Calculated properties

| Crystal | Symmetry | System | Functional | Remark | Result |
|---|---|---|---|---|---|
| RbRh2F6 | Fd-3m | - | PBEsol | - | rigidity modulus 14 GPa; elastic modulus 38 GPa |
| Zn3N2 | R-3m | no spin | r2SCAN | - | volume per atom 12.9 Å3/atom |
| Li3Mn4N4 | I-42m, No. 121 | - | r2SCAN | - | mass density 4.44 g/cm3; energy relative to competing phases 155 meV/atom; E_coh 3.81 eV per atom; D(EF) 0.31 per eV per atom |
| RhAu3Sb2 | P21/m | - | r²SCAN+rVV10 | - | ΔEf -0.21 eV per atom |
| FeSeF7 | R3m, No. 160 | - | r²SCAN+U+rVV10 | the magnetic order is undecided | magnetic moment 0.19 μ_B/atom |
| Ta4Nb2Mn7H3 | R32 | double counting: fixed, bands: r2scan, kelvin: 600 | r²SCAN+DMFT at 600 K with a fixed double counting, paramagnetic | - | gap in the paramagnetic DMFT spectral function 0.0 eV; maximum single-axis long-lived local moment of the paramagnetic phase from DMFT 1.11 μ_B |
| Y3S5 | P63/mmc, No. 194 | - | r²SCAN+rVV10 | - | volume per atom 25.4 Å3/atom |
| MnCoBe4 | P63mc | - | r2SCAN | - | calculated Eg 0.00 eV |
| LaH2 | Pnma, No. 62 | - | r2SCAN | - | first-step weight loss due to H2 release 1.43 % |
| Ga4AsP3 | P-43m, No. 215 | - | HSE06 | - | magnetic moment 0.00 μ_B/atom |
| Tl2Se2O7 | P1 | - | HSE06 | - | calculated minimum vertical gap between the valence and conduction bands 4.41 eV; bandgap calculated with spin–orbit coupling (SOC) 4.26 eV |
| RaSnWO6 | Pnma, No. 62 | - | r2SCAN | - | volume per atom 17.0 Å3/atom |